DFT results

CsBa [C2/m], +1% uniaxial strain along [010] | r2SCAN | electronic density of states near the Fermi level (within about 0.2 eV) 1.390 states/eV per atom
RuCoAl2 [Fm-3m] | PBEsol (remark: doubtful) | electronic density of states near the Fermi level (within about 0.2 eV) 0.522 states/eV per atom
beta-beryllium | PBEsol (remark: doubtful) | electronic density of states near the Fermi level (within about 0.2 eV) 0.120 states/eV per atom
NbS2 [P42/mnm] | LDA | electronic density of states near the Fermi level (within about 0.2 eV) 0.517 states/eV per atom
MnIrB2P2 [P1] | PBE (remark: doubtful) | electronic density of states near the Fermi level (within about 0.2 eV) 0.191 states/eV per atom
AgCd [Fd-3m] | r2SCAN | electronic density of states near the Fermi level (within about 0.2 eV) 0.246 states/eV per atom | mean Fermi velocity ⟨vF⟩ 15.27 10⁵ m/s
Pd2Co2GeSi [P-6m2], on the lattice of Pd2Ir2GeSi | LDA | electronic density of states near the Fermi level (within about 0.2 eV) 0.824 states/eV per atom | near-EF spin polarization -24.94 % | largest atomic spin magnetic moment 0.463 Bohr magnetons
SiGe [I-4m2] | PBE | electronic density of states near the Fermi level (within about 0.2 eV) 0.373 states/eV per atom | mean Fermi velocity ⟨vF⟩ 13.10 10⁵ m/s